DFT results

According to r2SCAN, SrAl2Sb2O7 (space group R32) has an average frequency weighted by the Sr partial VDOS of 118 cm^-1, an average frequency weighted by the Al partial VDOS of 483 cm^-1, an average frequency weighted by the Sb partial VDOS of 167 cm^-1 and an average frequency weighted by the O partial VDOS of 448 cm^-1.
According to r²SCAN+U, AgNiF3 (space group Cmcm) has an average frequency weighted by the Ag partial VDOS of 87 cm^-1, an average frequency weighted by the Ni partial VDOS of 234 cm^-1 and an average frequency weighted by the F partial VDOS of 281 cm^-1.
At the r²SCAN+U level, Cr2(PO4)3 (space group R-3c) shows a phonon band center of 476 cm^-1, a Debye temperature θ_D from the average phonon frequency of 913 K, a largest gap in the vibrational density of states (VDOS) of 211 cm^-1, a ZPVE of 88.5 meV atom⁻¹ and a specific heat at constant volume at 298 K of 0.721 kJ/(kg K).
According to r²SCAN+U, SrNi2F8 (space group C2) has an average frequency weighted by the Sr partial VDOS of 116 cm^-1, an average frequency weighted by the Ni partial VDOS of 323 cm^-1 and an average frequency weighted by the F partial VDOS of 316 cm^-1.
According to r2SCAN, rhombohedral BaTiO3 has an average frequency weighted by the Ba partial VDOS of 119 cm^-1, an average frequency weighted by the Ti partial VDOS of 310 cm^-1 and an average frequency weighted by the O partial VDOS of 391 cm^-1.
At the r²SCAN+rVV10 level, AgCN4H4 (space group P-1) shows an average frequency weighted by the Ag partial VDOS of 81 cm^-1, an average frequency weighted by the C partial VDOS of 827 cm^-1, an average frequency weighted by the N partial VDOS of 620 cm^-1 and an average frequency weighted by the H partial VDOS of 1740 cm^-1.
According to r²SCAN+rVV10, HgCdTe2 (space group R3m) has a phonon band center of 92 cm^-1, a Debye temperature θ_D from the average phonon frequency of 177 K, a largest gap in the vibrational density of states (VDOS) of 0 cm^-1, a ZPVE of 17.2 meV atom⁻¹ and a specific heat at constant volume at 298 K of 0.172 kJ/(kg K).
At the r²SCAN+U level, Mg2CrV3O8 (space group R-3) shows an average frequency weighted by the Mg partial VDOS of 350 cm^-1, an average frequency weighted by the Cr partial VDOS of 310 cm^-1, an average frequency weighted by the V partial VDOS of 292 cm^-1 and an average frequency weighted by the O partial VDOS of 470 cm^-1.